First-principles data

r2SCAN+U predicts that Cs3Li2UBr9 (space group P-3m1) has a valence-band hole effective mass within the ab plane of 3.9 m₀ and a m_h* along c of 11 m₀. r²SCAN predicts that Ca3MoO6 (space group C2/m) has an effective mass of holes at an angle of 21° to [101] of 5.8 m₀, an effective mass of holes at an angle of 13° to [10−1] of 6.5 m₀ and a hole effective mass along the b axis of 9.2 m₀.